Simulation summary

HCl adsorption on GaN(10-10) bearing Ga–NH2 and N–H terminations, one per top atom, coverage 1.01 per nm², intact by RPBE-D3//r2SCAN+rVV10 (remark: not checked against measurements; at best metastable, as a reacted form is lower in r2SCAN+rVV10) → E_slab+ads − E_slab − E_ads,free -0.19 eV
Al(CH3)3 adsorbed on the Al/Ni-terminated (110) surface of NiAl at an acetylacetonate precoverage of 1.2 nm⁻², 1.64 nm² cell, acac: acetylacetonate by RPBE//rev-vdW-DF2 (remark: the same calculation in rev-vdW-DF2 missed its lab check on clean surfaces) → chemisorption or physisorption energy (negative if bound) 0.20 eV
SiMe3(NHSiMe3) adsorbed on AlN(0001), with NH2 on three in four of the top Al atoms and NH3 on the rest, coverage 1.00 per nm², intact by RPBE-D3//r2SCAN+rVV10 (remark: not checked against measurements; the slab has an unscreened polarization field) → E_slab+ads − E_slab − E_ads,free -0.65 eV
Si(nPr)Cl3 adsorbed on amorphous SiO2 with 2.1 OSiMe3 and 2.1 OH per nm², coverage 0.69 per nm², intact by rev-vdW-DF2//r2SCAN+rVV10 (remark: not checked against measurements; distant slab atoms move, so it may depend on the cell's size; one small patch, and a learned potential made the glass; the surface is metastable, as it has a lower form) → E_slab+ads − E_slab − E_ads,free -0.59 eV
MoO2Cl/Mo(110) adsorption system by RPBE//rev-vdW-DF2 (remark: the same calculation in rev-vdW-DF2 missed its lab check; some starts fell apart, so it may be short-lived) → chemisorption or physisorption energy (negative if bound) -3.77 eV, formation energy referenced to solid Mo and gas-phase HCl, H2O and H2 -2.47 eV
AlCl3 on wurtzite ZnO(0001) fluorinated with 5.6 nm⁻² bridging F, coverage 0.92 per nm², intact by rev-vdW-DF2//r2SCAN+rVV10 (remark: not checked against measurements; partly dissociated, with a bond stretched by over 18%; the slab has an unscreened polarization field; counts from the monomer, though the vapour can be largely dimers; at best metastable, as a reacted form is lower in r2SCAN+rVV10; a bond of the surface opens) → E_slab+ads − E_slab − E_ads,free -3.25 eV
SiCl3I adsorbed on CsCl-type RuSi(110) with Ru/Si termination by RPBE//rev-vdW-DF2 (remark: the same calculation in rev-vdW-DF2 missed its lab check) → chemisorption or physisorption energy (negative if bound) 0.30 eV, ΔEf [HCl(g)/SiH4(g)/HI(g)/H2(g) reference] -2.31 eV
AlMe2Cl adsorbed on Si(111), with one H on each top Si atom, coverage 0.87 per nm², intact by RPA+rSE@PBEsol//r2SCAN+rVV10 (remark: not checked against measurements; counts from the monomer, though the vapour can be largely dimers) → E_slab+ads − E_slab − E_ads,free -0.45 eV